{"compound": "Pt2In", "space_group": "P63/mmc", "system": "-1% biaxial strain in the (0001) plane", "method": "MS0", "density of states within about 0.2 eV of the Fermi energy [states/eV per atom]": 0.307, "E(ε) − E(0) [meV/atom]": 4.932, "avg. in-plane stress (+ = tension) [GPa]": -4.873}
{"compound": "1T-Nb2CS2", "space_group": "P-3m1", "method": "r2SCAN meta-GGA", "density of states within about 0.2 eV of the Fermi energy [states/eV per atom]": 0.288}
{"compound": "Pt2PdSb2", "space_group": "R-3m", "system": "uniaxial [11-20] strain of -2%", "method": "SG4", "density of states within about 0.2 eV of the Fermi energy [states/eV per atom]": 0.361, "E(ε) − E(0) [meV/atom]": 1.358, "σ (uniaxial, tension positive) [GPa]": -1.107}
{"compound": "NiTiGe", "space_group": "P-62m", "system": "+1.6% (10-10) biaxial strain, out-of-plane dimension fixed", "method": "optPBE-vdW", "density of states within about 0.2 eV of the Fermi energy [states/eV per atom]": 0.718, "E(ε) − E(0) [meV/atom]": 7.363, "avg. in-plane stress (+ = tension) [GPa]": 5.110}
{"compound": "Zn3PdBa", "space_group": "Pm-3m", "system": "at p = 2 GPa", "method": "OFR2", "density of states within about 0.2 eV of the Fermi energy [states/eV per atom]": 0.497}
{"compound": "MgSr2GeN", "space_group": "P21/m", "method": "vdW-DF2", "remark": "doubtful", "density of states within about 0.2 eV of the Fermi energy [states/eV per atom]": 0.623}
{"compound": "InPd2Mn", "space_group": "Fm-3m", "system": "(001)-plane biaxial strain: +2%", "experimental value": "unstrained InPd2Mn (cubic, Fm-3m): ordered moment = 4.3 μB (for Mn, 4.2 K)", "method": "SCAN+rVV10", "density of states within about 0.2 eV of the Fermi energy [states/eV per atom]": 0.430, "mean Fermi velocity ⟨vF⟩ [10⁵ m/s]": 7.922, "near-EF spin polarization [%]": -20.05, "highest spin moment of any atom [Bohr magnetons]": 4.156}
{"compound": "CuMn4V5", "space_group": "P4/mmm", "method": "SOGGA", "density of states within about 0.2 eV of the Fermi energy [states/eV per atom]": 0.565}